First-principles data

Mg3PBr3 [Pm] was studied in SCAN (remark: doubtful), where its hole effective mass mh* harmonically averaged over directions equals 0.671 m₀.
ZnBaOTe [P63mc] was studied in DFT (r2SCAN), where its hole effective mass mh* harmonically averaged over directions equals 0.367 m₀.
CuNa2RbO2 [I4mm] was studied in DFT (PBEsol) (remark: doubtful), where its hole effective mass mh* harmonically averaged over directions equals 2.784 m₀.
CoLaPoO6 [P312] was studied in DFT (r2SCAN) (remark: doubtful), where its hole effective mass mh* harmonically averaged over directions equals 3.216 m₀.
Within r2SCAN+D3(BJ), HgBa2O2Cl2 [C2/m] (remark: doubtful) is found to have a hole effective mass mh* harmonically averaged over directions of 2.876 m₀.
Within PBEsol+SOC, KCsTe [F-43m] is found to have a hole effective mass mh* harmonically averaged over directions of 2.135 m₀.
Ca5SrTe6 [C2/m] was studied in DFT (r2SCAN), where its hole effective mass mh* harmonically averaged over directions equals 0.356 m₀.
Within DFT (PBEsol), AgAsO3 [C2/m] (remark: doubtful: the gap is so narrow that the bands may be inverted) is found to have a hole effective mass mh* harmonically averaged over directions of 0.625 m₀.
Within DFT (r2SCAN), IrAlLi2O4 [P2/m] (remark: doubtful) is found to have a hole effective mass mh* harmonically averaged over directions of 2.315 m₀.
Mg2Cd4Se3STe2 [C2] was studied in GLLB-SC (remark: doubtful), where its hole effective mass mh* harmonically averaged over directions equals 0.362 m₀.
Within HISS, SrSbAs2 [C2/m] (remark: doubtful) is found to have a hole effective mass mh* harmonically averaged over directions of 0.790 m₀.
Within DFT (r2SCAN), GaLaSe2 [P21/m] is found to have a hole effective mass mh* harmonically averaged over directions of 0.393 m₀.
Within r2SCAN+rVV10, GeInSbSe [P3m1] is found to have a hole effective mass mh* harmonically averaged over directions of 0.190 m₀.
Within rVV10, Ba3Na3AsSb2 [P-62m] is found to have a hole effective mass mh* harmonically averaged over directions of 0.248 m₀, a Voigt–Reuss–Hill shear modulus of 18.62 GPa, a Young's modulus E in the Hill approximation of 45.92 GPa, an elastic modulus C11 of 48.12 GPa and an elastic modulus C12 of 16.36 GPa.
TlRbSe [F-43m] was studied in rSCAN, where its hole effective mass mh* harmonically averaged over directions equals 1.027 m₀.
Within r2SCAN+rVV10, CrCdAlF6 [P312] (remark: doubtful: it relaxed to a cell whose proportions differ from the given one's by over 8%) is found to have a hole effective mass mh* harmonically averaged over directions of 1.525 m₀ and a maximum atom-resolved spin moment of 2.572 μ_B.
Within AM05, NbTl2NaSe4 [I-42m] (remark: doubtful) is found to have a hole effective mass mh* harmonically averaged over directions of 0.489 m₀.
TaTlKCsSe4 [I222] was studied in TPSS (remark: doubtful), where its hole effective mass mh* harmonically averaged over directions equals 1.212 m₀.
Within DFT (PBEsol), Al2BaS2Se2 [Cccm] is found to have a hole effective mass mh* harmonically averaged over directions of 0.673 m₀, a Voigt–Reuss–Hill shear modulus of 19.29 GPa, a Young's modulus E in the Hill approximation of 48.62 GPa, an isotropic Poisson ratio (VRH) of 0.260, a polycrystalline P-wave velocity of 4.010 km s⁻¹ and a transverse elastic wave velocity in the polycrystal of 2.283 km s⁻¹.
PbAuAsO4 [P-1] was studied in BLYP (remark: doubtful), where its hole effective mass mh* harmonically averaged over directions equals 1.566 m₀.
Within r2SCAN+D3(BJ), SnMg2GeO6 [C2/m] (remark: doubtful) is found to have a hole effective mass mh* harmonically averaged over directions of 1.988 m₀.
Within DFT-LDA, MgBaAsH [P3m1] is found to have a hole effective mass mh* harmonically averaged over directions of 0.514 m₀.
Within DFT (PBEsol), InKRbF5 [Pmmm] (remark: doubtful) is found to have a hole effective mass mh* harmonically averaged over directions of 3.935 m₀.
Within hybrid DFT (HSE06), CsClF6 [R-3m] (remark: doubtful) is found to have a hole effective mass mh* harmonically averaged over directions of 7.366 m₀.
CdCs2SeS [Ima2] was studied in r2SCAN+D3(BJ)-ATM, where its hole effective mass mh* harmonically averaged over directions equals 1.776 m₀ and its mixing enthalpy with respect to Ibam Cs2CdS2 and Ibam Cs2CdSe2 equals 3.204 meV per atom.
HgCsBrCl2 [P21/m] was studied in DFT (r2SCAN) (remark: doubtful), where its hole effective mass mh* harmonically averaged over directions equals 2.584 m₀.
InScN2 [P4/nmm] was studied in MS-PBEl, where its hole effective mass mh* harmonically averaged over directions equals 0.485 m₀.
Pb4MgS3Se2 [I4mm] was studied in DFT (r2SCAN), where its hole effective mass mh* harmonically averaged over directions equals 0.288 m₀.
Within optPBE-vdW, Ba2AuO2I [R-3m] (remark: doubtful) is found to have a hole effective mass mh* harmonically averaged over directions of 4.604 m₀.
In2LaCsI6 [R3] was studied in DFT-LDA, where its hole effective mass mh* harmonically averaged over directions equals 0.548 m₀, its Voigt–Reuss–Hill shear modulus equals 1.71 GPa, its Young's modulus E in the Hill approximation equals 4.91 GPa, its elastic modulus C11 equals 16.17 GPa and its elastic modulus C12 equals 14.34 GPa.
Sb2S2Se [R3m] was studied in r2SCAN+rVV10, where its hole effective mass mh* harmonically averaged over directions equals 0.609 m₀.
Within revTPSS, Al4ScAs5 [I-4] (remark: doubtful) is found to have a hole effective mass mh* harmonically averaged over directions of 0.541 m₀.